Compound	Symmetry	System	Functional	Remark	Result
amorphous InGaO_x (In/Ga = 2/1)	-	O atom (bonded to 3 In and 1 Ga; 3.31 Å from the defect) at interstitial H (charge -1; as H on metal; nearest metals Ga at 1.7 Å, In at 1.9 Å, In at 2.9 Å, In at 3.2 Å and Ga at 3.6 Å)	LAK on r2SCAN geometries	such values missed their lab check; a learned potential made the glass; usually not the lowest form at this charge; the sign means little, as η is near 1	¹⁷O QCC (C_Q) -1.83 MHz
the gas-phase dissociative electron attachment e⁻ + Y(allyl)3 → Y(allyl)2⁻ + allyl	-	-	ωB97M-V//ωB97X-D3(BJ)	not checked against measurements; a ground state's spin is unsure	thermochemical threshold E_th(0 K) 2.61 eV
BP	#216	Be_B at the (111) CTB, rotation-type twin, total supercell charge -1	PBEsol on rescaled r2SCAN geometries (VASP)	not checked against measurements; uncertain by about 0.005 eV from the potential step across the fault	dopant segregation energy at the site closest to the fault plane, taken from the side of the polar fault with the lower dopant energy, negative values meaning segregation is favored -0.025 eV; minimum segregation energy over sites near the planar fault, for the side of the polar fault on which the defect has the lower energy, negative if bound to the fault -0.050 eV
gaseous MoF5(hmds)	-	name: (bis(trimethylsilyl)amido)pentafluoromolybdenum	ωB97M-V without VV10//ωB97X-D3(BJ)	-	electric dipole moment 6.86 D
hafnium carbide (HfC)	#225	(111) cleavage, interlayer spacing 1.34 Å at the cut, Hf termination on one face and C on the other	r²SCAN	r2SCAN probably overstates the clean faces' magnetism	maximum local magnetic moment at a rigid opening of 0.8 Å 0.16 μB; maximum local magnetic moment at a rigid opening of 1.05 Å 0.35 μB; maximum local magnetic moment at a rigid opening of 2.6 Å 0.90 μB; maximum local magnetic moment at a rigid opening of 3.6 Å 0.79 μB; largest site magnetic moment with the two halves moved rigidly far apart 0.96 μB
on-surface decomposition of Al(N(CH3)2)3I* to Al(N(CH3)2)3* and I* on Al/Cu-terminated η2-CuAl(001) (b < c < a convention)	-	-	r2SCAN+rVV10//rev-vdW-DF2	the same calculation in rev-vdW-DF2 missed its lab check	forward barrier E_a,fwd, referenced to the adsorbed reactant 1.05 eV
solid Cr(C13H15)2 (C13H15 has SMILES CC(C)(C)[c-]1ccc2ccccc21)	-	molecular crystal, space group P21/c, 2 formula units per primitive cell	rev-vdW-DF2	this method missed its lab check on differences between like compounds; this functional's sublimation energies depend on the pseudopotentials	vibrationless sublimation energy Δ_subE at 0 K 143.4 kJ/mol; molar sublimation enthalpy Δ_subH_m(298 K) 139.4 kJ/mol; static sublimation energy without molecular relaxation 145.5 kJ/mol; intramolecular energy change on going from the crystal conformation to the relaxed gas-phase conformation -2.1 kJ/mol
bare gold (111) facet	-	removal of one surface atom as Au(g), 0.87 nm² surface cell	rev-vdW-DF2//r2SCAN+rVV10	not checked against measurements; an upper bound	removal energy of the most easily removed site found, with surface species providing any ligands 4.09 eV
reconstructed F-terminated amorphous SiO2	-	one impact of a neutral 5 eV Cl atom, incidence along the surface normal, impact parameter 0.56 Å with respect to F at 1.4 Å depth and 0.92 Å with respect to Si at 2.3 Å depth, surface temperature 0 K, depth counted downward from the top host atom	r2SCAN molecular dynamics	one trajectory, not a mean; a learned potential made the glass	projectile depth in the 1.3 fs snapshot -1.83 Å; projectile depth in the 13.3 fs snapshot -1.20 Å; projectile depth in the 25.5 fs snapshot -0.57 Å; projectile depth in the 36.1 fs snapshot -0.14 Å; projectile depth in the 44.8 fs snapshot 0.06 Å; projectile depth in the 82.2 fs snapshot 0.64 Å
substitutional Co on Ni sites at the NiAl(110)/TaN(0001) interface (WC-type TaN, Ta-terminated)	-	solute on the most compressed Ni site, one per 1.51 nm², 13:20 cell match, 16.1° rotation, TaN strain 1.5% and -0.6%	r²SCAN	not checked against measurements; an idealized interface, with no sites tried inside the TaN	impurity segregation energy with respect to a substitutional lattice site in bulk NiAl (negative if bound) 0.01 eV
reaction Si(OH)3-SiH2F + OH⁻ (Si-Si cleavage, aqueous, Si cluster model)	-	1 M etchant, 3 more waters treated explicitly, associative channel	LC-ωPBE-D3(BJ)/SMD//B3LYP-D4	this method missed its lab check	free energy of the pre-reaction complex with respect to the isolated reactants at 25 °C -13.4 kJ/mol; ΔG‡(TS1) vs. separated reactants (Si–O formation + H transfer, 25 °C) 35.2 kJ/mol; relative Gibbs energy of intermediate 1 (adduct, 25 °C, separated reactants = 0) 10.1 kJ/mol; free energy of the Si–Si cleavage transition state TS2 at 25 °C relative to the reactants at infinite separation 38.8 kJ/mol; relative free energy of the bond-cleaved second intermediate bearing a new group on its center (25 °C, sum of isolated reactants set to zero) -6.3 kJ/mol; ΔG(TS3, H transfer) vs. separated reactants at 25 °C -5.7 kJ/mol
reaction Ru(CO)5* → Ru(CO)4* + CO* on Al-terminated RuAl(100) whose surface already holds 6.2 CO per nm²	-	surface cell area 1.61 nm²	RPBE//rev-vdW-DF2	the reactant is unbound in this method, so this means little; the top lies below the separated reactants or products	forward barrier E_a,fwd, referenced to the adsorbed reactant -0.03 eV